Calculated properties

We ran transition-state theory on optB88-vdW//r²SCAN+rVV10 on the reaction [CH3O3S]* + Ru(tmm)(CO)3 → [CH3O3S]Ru(tmm)(CO)2* + CO (Ru(tmm)(CO)3 = tricarbonyl(trimethylenemethane)ruthenium) at a full inhibitor layer of methanesulfonic acid (bound by MeSO3H → CH3SO3* + ½ H2; 5.4 per nm²) on pristine Cu(111) (1.48 nm² periodic slab, gas held at 10 Pa) (remark: not checked against measurements; an unconfirmed saddle; the reference layer relaxed to a lower form; with estimated vibrations) and found that its log10[k(250 °C)/s⁻¹] for the adsorbed precursor state reacting is -4.7 and its log10 of the reaction probability at 250 °C is -17.6.

When the reaction O-[C3H9Si]* + Y(MeCp)3 → O-Y(MeCp)2* + [C3H9Si]MeCp (Y(MeCp)3 = tris(methylcyclopentadienyl)yttrium) at a full inhibitor layer of (dimethylamino)trimethylsilane (bound by SiMe3(NMe2) + H* → SiC3H9* + C2H7N; 2.8 per nm²) on amorphous SiO2 with 4.1 OH/nm² (A = 1.45 nm² per cell) is calculated with HSE06-D3(BJ)//r²SCAN+rVV10 (remark: not checked against measurements; a spectator ligand has slipped on or left its metal; one patch of a glass that a learned potential made; the slab has a lower form), the adsorbed-product state energy with respect to the isolated reactants is 2.44 eV.

When the reaction F* + MoO2Cl2 → MoO2FCl2* (bound by one of its O in the place of that F) on amorphous HfO2 with 6.7 F per nm² (1.19 nm² cell) is calculated with HSE06-D3(BJ)//r²SCAN+rVV10 (remark: r2SCAN+rVV10 missed its lab check on barriers; a lower path may exist; includes a rearrangement of the surface; one patch of a glass that a learned potential made; the slab has a lower form), the activation energy from the adsorbed state is 1.55 eV.

When the reaction Ru(tmm)(CO)3 → C7H5O3Ru* + H* (by C-H scission; Ru(tmm)(CO)3 = tricarbonyl(trimethylenemethane)ruthenium) at a full inhibitor layer of 1,3-dimethylimidazol-2-ylidene (bound by IMe → C5H7N2* + ½ H2; 3.8 per nm²), less one molecule per cell, on pristine Ru(0001) (A = 1.57 nm² per cell) is calculated with rev-vdW-DF2//r²SCAN+rVV10 (remark: not checked against measurements; the top may be a constrained point on the way into the layer), the ΔE‡ relative to the separated reactants is 0.09 eV and the activation energy from the adsorbed state is 0.80 eV.

We ran RPBE//r²SCAN+rVV10 on the reaction Ru(chd)(CO)2* + H2 → RuH(chd)(CO)2* + H* (with that H on an atom that held the fragment) on TiN(111), with a full layer of O in the places of the next N, and H on one O in three, carrying the product of Ru(chd)(CO)3 → Ru(chd)(CO)2* + CO (0.93 nm² cell) (remark: not checked against measurements) and found that its activation energy from the adsorbed state is 0.19 eV, its ΔE‡ relative to the separated reactants is 0.19 eV and its largest on-path barrier, referenced to a local minimum along the path is 0.69 eV.

When the reaction Ru(acac)2(CO)2 → Ru(acac)(CO)2* + acac* (Ru(acac)2(CO)2 = bis(acetylacetonato)dicarbonylruthenium) on amorphous TiO2 with 4.1 OH/nm² (A = 1.46 nm² per cell) is calculated with ωB97M-V//r²SCAN+rVV10 (remark: r2SCAN+rVV10 missed its lab check on barriers; one patch of a glass that a learned potential made; the saddle may be that of another motion), the ΔE‡ relative to the separated reactants is -0.83 eV and the largest on-path barrier, referenced to a local minimum along the path is 0.90 eV.

When the reaction Hf(NEtMe)4 → C12H31HfN4* + H* (by C-H scission; Hf(NEtMe)4 = tetrakis(ethylmethylamido)hafnium) at a full inhibitor layer of butanethiol (bound by BuSH → C4H9S* + ½ H2; 6.1 per nm²) on bare W(110) (1.48 nm² cell, gas at 10 Pa) is calculated with transition-state theory on r²SCAN+rVV10 (remark: not checked against measurements; from a constrained structure, not a true saddle; the final products' energy is unknown; with estimated vibrations), the log10(r_net / s⁻¹) per site at 150 °C, competing reactions neglected is -72.8, the log10(r_net / s⁻¹) per site at 250 °C, competing reactions neglected is -60.3 and the log10(r_net / s⁻¹) per site at 350 °C, competing reactions neglected is -51.7.

When the reaction MoF6 → MoF5* + F* on Mo(110), with half a layer of O in threefold hollows (2×1) (1.12 nm² cell) is calculated with rev-vdW-DF2//r²SCAN+rVV10 (remark: r2SCAN+rVV10 missed its lab check on barriers; from a constrained structure, not a true saddle; includes a rearrangement of the surface; its electronic state is in doubt), the activation energy from the adsorbed state is 0.50 eV.

We ran transition-state theory on optB88-vdW//r²SCAN+rVV10 on the reaction O-H* + MoCl5 → O-MoCl4* + HCl at a full inhibitor layer of benzoic acid (bound by PhCOOH + OH* → C7H5O2* + H2O; 4.5 per nm²), less one molecule per cell, on amorphous Al2O3 with 7.2 OH/nm² (1.11 nm² periodic slab, gas held at 10 Pa) (remark: not checked against measurements; an unconfirmed saddle; one patch of a glass that a learned potential made; other bonds change too; the slab has a lower form; with estimated vibrations) and found that its log10(r_net / s⁻¹) per site at 250 °C, competing reactions neglected is 1.1, its log10(r_net / s⁻¹) per site at 400 °C, competing reactions neglected is 0.5 and its log10(r_net / s⁻¹) per site at 550 °C, competing reactions neglected is 0.2.

We ran rev-vdW-DF2//r²SCAN+rVV10 on the reaction N-H* + Mo(PhEt)2 → N-Mo(PhEt)(PhEt·H)* (Mo(PhEt)2 = bis(ethylbenzene)molybdenum) on amorphous Si2N2O substrate exposing 1.7 NH2, 3.4 OH and 3.4 NH sites per square nanometer (A = 1.18 nm² per cell) (remark: not checked against measurements; its edge-sharing tetrahedra may be unusually reactive; one patch of a glass that a learned potential made; the slab has a lower form) and found that its adsorbed-product state energy with respect to the isolated reactants is 0.86 eV.